First-principles data

Compound	Symmetry	Theory	Remark	Excess enthalpy over a mechanical mixture of Amm2 CdZn$_3$O$_4$ and Amm2 CdZn$_3$S$_4$ [meV per atom]
Cd1 O3 S1 Zn3	Pm	PBE+U	doubtful: it includes the strain energy of another functional's geometry	38.44